{"formula": "pristine (-111) facet of m-HfO2", "case": "surface O atom (bonded to 2 Hf, and to C of the adsorbate; level with the adsorbate-free surface's top heavy atom) beside intact adsorbed acetylacetone (enol), surface coverage 0.76 nm⁻²", "xc": "r²SCAN+rVV10", "remark": "at best metastable, as a reacted form is lower", "smallest bonded O–Hf distance [Å]": 2.12, "largest bonded O–Hf distance [Å]": 2.21, "O–C(ads) bond length [Å]": 1.40}